First-principles data

- PdSe [P63mc]: HSE (remark: doubtful: it includes the strain energy of another functional's geometry) relative energy E_rel (reference: R-3m structure) 160.9 meV atom⁻¹
- Mg8 O16 Si3 Ti1 [No. 6]: evGW0@r²SCAN calculated minimum direct energy gap 8.354 eV